According to HSE06 with spin–orbit coupling, In0.4375Al0.3125Ga0.25As/InP on InP(001) has a conduction band lineup (InP measured from In0.4375Al0.3125Ga0.25As) of -0.020 eV, a valence band lineup (In0.4375Al0.3125Ga0.25As measured from InP) of 0.310 eV, a calculated energy gap of In0.4375Al0.3125Ga0.25As of 1.094 eV and a calculated energy gap of InP of 1.384 eV.